DFT results

According to r²SCAN+U, NaCuO2 (space group R-3m) has a formation energy of -1.11 eV/atom.

At the r²SCAN level, LiFe2Pt (space group F-43m) shows a volume of 12.7 Å³/atom.

According to HSE06, K2CoO3 (space group Cmcm) has a calculated band gap of 3.10 eV.

At the r²SCAN+rVV10 level, Zn3Sn3P4 (space group I-4m2) shows a magnetic moment of 0.00 μB/atom.

At the r²SCAN level, V2P (space group Amm2) shows a density of 5.86 g/cm³, an energy above competing phases of 11 meV/atom, a cohesive energy of 5.10 eV/atom and a states at Fermi level of 0.64 per eV per atom.

At the r²SCAN level, Cu2Sc3S3 (space group I4/mmm) shows a volume of 17.0 Å³/atom.

According to a learned potential, on a structure that the potential relaxed and DFT didn't, Ca3V5O13 (space group Pm) has a volume by a learned potential, on a structure that it relaxed and DFT didn't of 11.87 Å³ per atom, a formation energy by a learned potential, on a structure that it relaxed and DFT didn't of -2.746 eV per atom and an energy above rivals by a learned potential, on a structure that it relaxed and DFT didn't of 130 meV per atom.

At the r²SCAN level, Fe5Co4Sn (space group R-3m) shows a magnetic moment of 2.01 μB/atom.

At the r²SCAN+rVV10 level, CaMg3Cd2Bi4 (space group C2/m) shows a formation energy of -0.36 eV/atom.

At the r²SCAN level, Sc10Ti13N27 (space group C2/m) shows a density of 4.41 g/cm³, an energy above competing phases of 92 meV/atom, a cohesive energy of 6.42 eV/atom and a states at Fermi level of 0.12 per eV per atom.

At the the RPA on a second structure type (on r²SCAN's orbitals) level, AgHgSe2 (space group R-3m) (type: chalcopyrite) shows a relative energy of the chalcopyrite form by the RPA of 50 meV per atom and an absolute RPA energy difference from the chalcopyrite form of 50 meV per atom.

According to r²SCAN, Co4NiIr5 (space group P2/m) has a volume of 12.8 Å³/atom.